HSEsol run on IrSiTe (Pbca) finished: net magnetization = 0.0 Bohr magnetons per atom